TASK predicts that an O vacancy with added SH near the a-HfO$_2$/a-In$_2$O$_3$ interface (0.6 Å into the amorphous In2O3 from interface 1) (remark: one site in one model; shallow levels aren't counted; the passivant doesn't stay bonded at the defect; includes a wider rearrangement of the stack; a more oxidized form may be more stable; its depth differs with its charge) has a stable charge state at the VBM of amorphous In$_2$O$_3$ of 6 e.